We ran DFT (r2SCAN) on SrMgPt2Zn2 [#164] and found that its mean Bader charge (Sr) is 1.42 e, its mean Bader charge (Mg) is 1.60 e, its mean Bader charge (Pt) is -1.63 e and its mean Bader charge (Zn) is 0.12 e.
We ran r2SCAN+U on CsMnMo2O8 [#12] and found that its mean Bader charge (Cs) is 0.92 e, its mean Bader charge (Mn) is 1.95 e, its mean Bader charge (Mo) is 2.75 e and its mean Bader charge (O) is -1.05 e.
We ran DFT (r2SCAN) on CaPt3 [R-3m] and found that its mean Bader charge (Ca) is 1.45 e and its mean Bader charge (Pt) is -0.48 e.
When Zr3Cu4Ga2 [C2/m] is calculated with DFT (r2SCAN), the mean Bader charge (Zr) is 1.52 e, the mean Bader charge (Cu) is -0.77 e and the mean Bader charge (Ga) is -0.74 e.
When Hf3Ni4Ge4 [#71] is calculated with DFT (r2SCAN), the mean Bader charge (Hf) is 1.64 e, the mean Bader charge (Ni) is -0.44 e and the mean Bader charge (Ge) is -0.79 e.
We ran DFT (r2SCAN) on FeCu2Zn8 [#12] and found that its mean Bader charge (Fe) is 0.07 e, its mean Bader charge (Cu) is -0.18 e and its mean Bader charge (Zn) is 0.04 e.
We ran DFT (r2SCAN) on Ba5I2O12 [#62] and found that its mean Bader charge (Ba) is 1.63 e, its mean Bader charge (I) is 3.60 e and its mean Bader charge (O) is -1.28 e.
We ran DFT (r2SCAN) on U3Cu2Sb3 [#194] and found that its mean Bader charge (U) is 1.47 e, its mean Bader charge (Cu) is -0.39 e and its mean Bader charge (Sb) is -1.21 e.